Simulation summary

r2SCAN+rVV10 run on pristine Ir(111) slab, band of the Mo-O stretch of O bonded to Ir and Mo (one mode per cell) at the reacting site after the step MoOCl4 → MoOCl3* + Cl*, supercell cross-section 1.0 nm² (remark: such values missed their lab check in r2SCAN+rVV10; the product may have lower forms) finished: harmonic frequency ω = 774 cm-1
RPBE//rev-vdW-DF2 run on formation of SiH3SiH2SiH2* and H* from Si3H8* on the Ni/Si-terminated NiSi(111) slab with CO preadsorbed at a surface density of 8.6 nm⁻², cell cross-section 1.16 nm^2 (remark: the surface itself rearranges; the layer rearranges into a higher form than its reference, and a lower one may exist; the saddle is mainly another motion than the bond's breaking; the reactant is unbound in this method, so this means little) finished: activation energy from the adsorbed reactant = 1.52 eV
BEEF-vdW on rescaled rev-vdW-DF2 geometries run on substitutional Rh at a site 2.3 Å below the Ru(10-11) surface (remark: the same calculation in rev-vdW-DF2 missed its lab check on pure metals) finished: E_f(Rh_Ru) with respect to solid Rh and Ru = 0.15 eV, energy of segregation from the corresponding site 4.4 Å deep to this site (negative if favorable) = 0.16 eV
HSE06-D3(BJ) on r2SCAN+rVV10 geometries run on PtSSe(Se-Pt-S)/ZrS2 in AbC AbC stacking, PtSSe on top and its atoms listed from the bottom, atomic planes listed from the bottom, A/B/C for anions, layers strained to share one in-plane unit cell (remark: not checked against measurements) finished: electrostatic potential difference (vacuum above minus vacuum below) = -777.0 mV
DD-PBE0 on HSE06 geometries run on diamond cubic silicon, Si–Bi complex (Si_i–Bi_Si), charge 0, spin 1/2, about Cs symmetry, nucleus: Si with 4 Si at 2.29 to 2.36 Å, 3.69 Å from the atom with the most spin, mean of 2 alike finished: spin density integrated over the atom's Voronoi cell = 0.018 electrons
ωB97M-V/SMD//B3LYP-D4 run on Si–O bond cleavage in Si(OH)3-OH via acid hydrolysis with H3O⁺ in water, 4 added explicit waters, c(etchant) = 1 mol/L, along the associative path (remark: this method missed its lab check; the change with temperature is unreliable; probably too high, as the hydronium must stay beside the bond) finished: Gibbs free energy barrier at 80 °C (largest rise from the reactants or any preceding minimum) = 80.6 kJ mol⁻¹, log10 of the reaction rate per bond in 1/s from the Eyring equation at 80 °C with 1 M etchant = 0.9, Gibbs free energy barrier at 160 °C (largest rise from the reactants or any preceding minimum) = 97.5 kJ mol⁻¹, log10 of the reaction rate per bond in 1/s from the Eyring equation at 160 °C with 1 M etchant = 1.2
hybrid DFT (HSE06) run on anatase TiO2 [I41/amd], Cr on Ti's site, charge +2, spin 1, about Cs symmetry, nucleus: Ti with 6 O at 1.86 to 2.02 Å, 3.0 Å from the atom with the most spin, mean of 2 alike (remark: a lower, rearranged state exists; the ground state is unsure) finished: spin density integrated over the atom's Voronoi cell = 0.006 electrons, spin-up minus spin-down s occupation in the atom's PAW sphere = 0.002 electrons, integrated p spin density inside the atomic PAW sphere = 0.002 electrons, integrated d spin density inside the atomic PAW sphere = 0.004 electrons
HSE06 on r2SCAN geometries run on amorphous In-Ga-Zn oxide (In:Ga:Zn = 2:1:3), O atom (bonded to 2 Ga and 1 Zn; 2.57 Å from the defect) at an O vacancy (charge +2; the missing O was bonded to 1 Ga and 3 Zn; nearest metals Zn at 2.2 Å, Ga at 2.2 Å, Zn at 2.2 Å, Zn at 2.6 Å and Ga at 3.2 Å) (remark: such values missed their lab check; a learned potential made the glass; includes a lasting rearrangement of the glass) finished: ¹⁷O C_Q = 5.65 MHz
r2SCAN+rVV10 run on (001) facet of monoclinic-phase HfO2, fluorinated to 7.6 bridging F per nm², C atom (in C6H15O3Si; bonded to 3 H and C; one of 3 alike) of reacted Si(OEt)4 (split into C6H15O3Si (on Hf and O) and C2H5O (on Hf)), surface coverage 0.95 nm⁻² (remark: one of several forms of this termination; the surface is metastable, as it has a lower form; other products may be lower) finished: C–H bond length = 1.09 Å, C–C bond length = 1.51 Å, Δz above the uppermost heavy atom of the adsorbate-free surface = 3.8 Å
LAK with a full core hole on r2SCAN geometries run on amorphous form of In2O3, O atom (neighbours In at 2.12 Å (which has 6 O), In at 2.15 Å (6 O), In at 2.21 Å (6 O)), quenched sample no. 5, free of defects, convolved with a 1 eV broadening function, energies calibrated on the observed peak of ZnO (remark: such values missed their lab check; a learned potential made the glass) finished: leading-edge position of the O K-edge XAS at σ_abs = 0.25 Mb = 531.41 eV, centroid energy of the O K-edge absorption spectrum between 528 and 548 eV = 537.83 eV, photon energy of the 1st of 2 absorption maxima at the oxygen K edge = 533.3 eV, absorption peak position E_peak at the O K edge (peak 2 of 2) = 537.5 eV
DFT (r2SCAN) run on β-silicon nitride, Gd substituting for Si (Gd_Si) (remark: the spin is unsure) finished: number of unpaired non-4f electrons (q = -3) = 0.0
TASK run on V_Ge near the interface of HfO2 over SiO2 on Si0.75Ge0.25(001) biaxially strained to Si, distance into Si0.75Ge0.25 from interface 4 of 3.1 Å, interface 4 being the lower (001) face of Si0.75Ge0.25 against SiO2, neighbours 2 Ge + 2 Si (remark: one site in one model; shallow levels aren't counted) finished: equilibrium charge state with E_F = E_VBM of Si0.75Ge0.25 = 0.00 e, thermodynamically stable charge state at E_F = E_CBM in Si0.75Ge0.25 = -2 e